Computed values

tetragonal ScNbMoGa (P4mm), (110) biaxial strain, ε = +0.5% | GGA-PBEsol | average volume per atom 17.2 Å³/atom
AgAl5 (Pmmm) | PET-OMat-S (machine-learned potential) | average volume per atom 16.7 Å³/atom
tetragonal CaSnTe₂ (P4/mmm) | ωB97X | theoretical minimum direct energy gap 4.067 eV
orthorhombic Ta₄Au (Fmmm), (010) biaxial strain, ε = -2% | GGA-PBEsol | average volume per atom 17.1 Å³/atom
trigonal GaAlAs₂ (P3m1), (0001) biaxial strain, ε∥ = +1.5%, ε⊥ = 0 | r²SCAN | mean NN distance 2.478 Å | shortest bond length from Ga to its first coordination sphere 2.477 Å | longest Ga bond length in the first coordination shell 2.486 Å
TlGaSSe (P63mc) | r2SCAN+D3(BJ)-ATM | harmonic mean of the directional hole effective masses 0.588 m_0
BeZn4Se3Te2 (Imm2), -1.5% uniaxial strain along [010] | GGA-PBEsol (remark: without LO-TO splitting) | highest Γ-point phonon frequency 488 cm^-1
tetragonal Rb₂AuH₅ (I4mm) | GGA-PBEsol | average volume per atom 19.3 Å³/atom